Calculated properties

At the PBE0-D3(BJ) level, the gas-phase reaction Ge2H6 → GeH3 + GeH3 shows a Ge-Ge distance to the leaving ligand in the reactant of 2.407 Å, a total Wiberg-Mayer bond order to the leaving ligand of 1.00, an inverse compliance constant of the breaking bond of 157 N/m, a sum of Bader atomic charges over the leaving ligand in the reactant of 0.00 e and an electronic dissociation energy to unrelaxed fragments of 299 kJ/mol.